(Mg, Ti)-codoped w-AlN with Mg on 8.33% and Ti on 8.33% of cation sites, Al$_{40}$Mg$_4$Ti$_4$N$_{48}$ SQS (one configuration), (0001) film strained biaxially by +3%, homogeneous +P to -P or reverse switching through the layered hexagonal structure | r2SCAN+rVV10 | mean anion displacement relative to the cations 1.004 Å | effective anion charge averaged over the switching path -3.09 e
polar orthorhombic (Pca21) HfO2 with Tb on 6.25% of the cation sites and compensating vacancies on 1.56% of the O sites, stress-free, one quasi-random Hf30Tb2O63 cell, uniform polarization reversal with the polar and spacer layers swapping roles | r2SCAN+rVV10 | mean anion displacement relative to the cations 0.540 Å | effective anion charge averaged over the switching path -1.94 e